formula; space group; case; method; remark; ΔHf [eV atom⁻¹]
hexagonal Co2AgPd; P-6m2, #187; (4,4) superlattice; PET-OMat-S (machine-learned potential); -; 0.27
tetragonal Zr2Ta2C2PN; P4/mmm, #123; (3,3) superlattice; GGA-PBEsol; -; -0.82
InTe; -; two-dimensional (2D) nanosheet; DFT-LDA; -; -0.23
EuGe2; P6/mmm; -; DFT-LDA; -; -0.62
monoclinic Sn2S2SeTe; Pm, #6; -; LAK; doubtful: it includes the strain energy of another functional's geometry; -0.26
Sb2Se2Te; -; sheet; r2SCAN+D4; doubtful: it includes the strain energy of another functional's geometry; -0.18
BiSbTe3; -; two-dimensional (2D) nanosheet; PET-OMAD-S+D3(BJ) (machine-learned potential); -; -0.02
NbS2; -; two-dimensional (2D) nanosheet; PET-OMat-S (machine-learned potential); doubtful: it includes the strain energy of another functional's geometry; -1.02